When Sr2SiGeO6 (Fm-3m) is calculated with PBEsol, the lowest Γ-point phonon frequency excluding acoustic modes (imaginary reported as negative) is 114.4 cm-1, the average high-frequency dielectric constant is 4.314, the long-wavelength index of refraction (isotropic average) is 2.077 and the birefringence Δn (n_e − n_o) is 0.000.
When PdGeS4 (P2/m) (at a pressure of 8 GPa) is calculated with rVV10 (remark: doubtful: it relaxed to a cell whose proportions differ from the given one's by over 8%), the lowest Γ-point phonon frequency excluding acoustic modes (imaginary reported as negative) is 120.5 cm-1.
When Hf4RhCd (P4/mmm) is calculated with PET-MAD-S 1.6 (machine-learned potential), the lowest Γ-point phonon frequency excluding acoustic modes (imaginary reported as negative) is 59.78 cm-1.
When K2Ga2S2TeSe (Pm) is calculated with PET-MAD-S 1.6 (machine-learned potential), the lowest Γ-point phonon frequency excluding acoustic modes (imaginary reported as negative) is 17.87 cm-1.
When CdCuVO4 (Cm) is calculated with r2SCAN, the lowest Γ-point phonon frequency excluding acoustic modes (imaginary reported as negative) is 76.38 cm-1.
When α-tin selenide is calculated with rVV10, the lowest Γ-point phonon frequency excluding acoustic modes (imaginary reported as negative) is 23.89 cm-1.
We ran r2SCAN on YInCO (P6_3mc) and found that its lowest Γ-point phonon frequency excluding acoustic modes (imaginary reported as negative) is 59.01 cm-1, its average high-frequency dielectric constant is 7.502 and its long-wavelength index of refraction (isotropic average) is 2.739.
When K2HfF4BrCl (Cm) (at a pressure of 1.5 GPa) is calculated with PBEsol, the lowest Γ-point phonon frequency excluding acoustic modes (imaginary reported as negative) is 30.99 cm-1, the average high-frequency dielectric constant is 2.608 and the long-wavelength index of refraction (isotropic average) is 1.615.
When Ta4AlW5 (P4/mmm) is calculated with SevenNet-0 (machine-learned potential), the lowest Γ-point phonon frequency excluding acoustic modes (imaginary reported as negative) is 40.84 cm-1.
When BaZnGe (P6_3/mmc) ((0001) biaxial strain, ε_∥ = +2.4%, ε_⊥ = 0) is calculated with HSEsol, the lowest Γ-point phonon frequency excluding acoustic modes (imaginary reported as negative) is 63.94 cm-1.
We ran PBEsol on NbNi2 (Immm) and found that its lowest Γ-point phonon frequency excluding acoustic modes (imaginary reported as negative) is 169.6 cm-1.
We ran PBEsol on Cu2YBiO6 (R3) and found that its lowest Γ-point phonon frequency excluding acoustic modes (imaginary reported as negative) is 111.9 cm-1.
When ZnSc2In (Pmmm) is calculated with r2SCAN, the lowest Γ-point phonon frequency excluding acoustic modes (imaginary reported as negative) is 113.9 cm-1, the EPC constant λ is 0.183 and the electronic MFP λ_e (T = 300 K) is 7.639 nm.
When Cs2SI4 (I4/mmm) is calculated with HISS, the lowest Γ-point phonon frequency excluding acoustic modes (imaginary reported as negative) is 18.57 cm-1.
When W2Ru (Cmmm) is calculated with r2SCAN, the lowest Γ-point phonon frequency excluding acoustic modes (imaginary reported as negative) is -42.11 cm-1.
We ran r2SCAN on YSc5AlN7 (R3m) ([1-100] axis strained uniaxially by -3%) and found that its lowest Γ-point phonon frequency excluding acoustic modes (imaginary reported as negative) is 86.26 cm-1.
When Mg2Sc2Ni (I4/mmm) ((001) plane strained biaxially by -1%) is calculated with r2SCAN, the lowest Γ-point phonon frequency excluding acoustic modes (imaginary reported as negative) is 119.3 cm-1.
When BaTa2O6 (C2/m) is calculated with r²SCAN+D3(BJ)-ATM, the lowest Γ-point phonon frequency excluding acoustic modes (imaginary reported as negative) is 79.62 cm-1, the average high-frequency dielectric constant is 3.671 and the long-wavelength index of refraction (isotropic average) is 1.916.
When ZrNi2Si2 (I4/mmm) ((110) biaxial strain, ε_∥ = -2.25%, ε_⊥ = 0) is calculated with HSE06, the lowest Γ-point phonon frequency excluding acoustic modes (imaginary reported as negative) is 182.8 cm-1.
We ran HSE06 on Sc3Ru2Al (P4/mmm) and found that its lowest Γ-point phonon frequency excluding acoustic modes (imaginary reported as negative) is 117.0 cm-1.
When Ni2Ga2Sn (P-3m1) is calculated with PET-OMat-S (machine-learned potential), the lowest Γ-point phonon frequency excluding acoustic modes (imaginary reported as negative) is 76.90 cm-1.
When Ga4SnAs2Se (I-42m) is calculated with SevenNet-l3i5+D3(BJ) (machine-learned potential), the lowest Γ-point phonon frequency excluding acoustic modes (imaginary reported as negative) is 61.18 cm-1.
We ran HSE06 on RePt8 (I4/mmm) and found that its lowest Γ-point phonon frequency excluding acoustic modes (imaginary reported as negative) is 80.09 cm-1.
We ran PBEsol on MgCdZn3Te5 (Imm2) and found that its lowest Γ-point phonon frequency excluding acoustic modes (imaginary reported as negative) is 30.22 cm-1.